Computed values

[DFT (r2SCAN)] tungsten on the gallium site with added hydrogen near the interface of a-Al₂O₃ on a-InGaZnO₄, 0.5 Å deep in a-InGaZnO₄, measured from interface 1 (remark: one site in one model; includes a wider rearrangement of the stack; the passivant doesn't stay bonded at the defect; not checked against measurements): binding energy versus interstitial H 4.7 Å into amorphous InGaZnO₄, positive if bound, p-type limit with E_F at the a-InGaZnO₄ VBM = -1.12 eV, binding energy (positive if bound) relative to interstitial H 4.7 Å into the amorphous InGaZnO₄, Fermi level at mid-gap of amorphous InGaZnO₄ = -1.12 eV, H dissociation energy to interstitial H 4.7 Å into a-InGaZnO₄, E_F at the CBM of a-InGaZnO₄ = -1.12 eV